Calculated properties

BEEF-vdW run on Au2SnBi (P3m1) finished: density of states within about 0.4 eV of the Fermi level = 0.439 states/eV per atom
r2SCAN run on Y2Ni3RhB4C2 (C222) finished: density of states within about 0.4 eV of the Fermi level = 0.280 states/eV per atom
LDA run on Nb3WFe2 (P4/mmm), (110)-layered antiferromagnetic order finished: density of states within about 0.4 eV of the Fermi level = 1.081 states/eV per atom, largest spin moment on one atom = 0.655 μB
r2SCAN run on Pt2Ge3Si (Aem2) finished: density of states within about 0.4 eV of the Fermi level = 0.277 states/eV per atom
vdW-DF-C09 run on ZrTaMo2S8 (Pmm2), biaxial ε∥ = +1%, (010) plane finished: density of states within about 0.4 eV of the Fermi level = 0.536 states/eV per atom
r2SCAN+D3(BJ) run on Nb2Sn3Ge (Fdd2), -1.2% uniaxial strain along [001] finished: density of states within about 0.4 eV of the Fermi level = 0.484 states/eV per atom
r2SCAN run on Y6As2SbBi3 (C2/m), -1.5% [100] uniaxial strain finished: density of states within about 0.4 eV of the Fermi level = 0.126 states/eV per atom, energy relative to the unstrained cell = 2.778 meV/atom, uniaxial stress, positive in tension = -2.088 GPa
HSE06+D3(BJ) run on TaPtSe4 (P-3m1), P-3m1 atomic arrangement with 0% mixed pairs finished: density of states within about 0.4 eV of the Fermi level = 0.230 states/eV per atom